First-principles data

With MACE-MPA-0 (machine-learned potential), we obtain for YGaN2 (P3m1) a Hill shear modulus of 35.28 GPa, a Hill Young's modulus EH of 94.30 GPa, a stiffness matrix element C11 of 136.8 GPa, a stiffness matrix element C12 of 70.27 GPa, a stiffness matrix element C13 of 77.99 GPa and a stiffness matrix element C33 of 139.6 GPa.

With DFT (PBEsol), we obtain for SbVO4 (Cmmm) a total magnetic moment per atom of 0.30 μ_B/atom.